We ran MS0 on a neutral Al-on-In antisite in InAlN2 in P3m1 (36-atom cell, from the pure elements) and found that its defect formation energy is -3.61 eV.